Computed values

[r²SCAN+rVV10] Pca2_1 Hf0.5Zr0.5O2 (100) slab in vacuum (6 cation layers), polarization along c, layer-ordered Hf/Zr, 1×2 surface cell, clean faces, 2 Sm on Hf sites and 1 O vacancy per 51 Å², dopants in the surface cation layer on the side whose vacuum level was lower in the undoped film (remark: not checked against measurements; the doped film is only metastable): average ECN of Sm = 4.9, avg. bond length (Sm) = 2.298 Å, mean Sm Bader charge = 2.13 e, minimum distance between samarium atoms = 4.45 Å, min. V_O–Sm spacing = 2.45 Å, average change in host bond vectors far from the dopant sites = 0.02 Å